Calculated properties

## monoclinic CoRuSi₂ [P2₁, monoclinic]
r²SCAN results
D_calc: 7.47 g cm⁻³
formation energy ΔEcp relative to the most competing phases: 15 meV/atom
crystal binding energy relative to isolated atoms: 5.64 eV atom⁻¹

## tetragonal Mo₃Si₂ [P4/mbm, tetragonal], no spin
PBE results
D_calc: 7.91 g cm⁻³
crystal binding energy relative to isolated atoms: 5.87 eV atom⁻¹
total density of states (TDOS) at EF: 0.65 per eV per atom
lab value: Mo3Si2 (tetragonal, I4/mcm): density = 8.08 g/cm³ (theoretical density)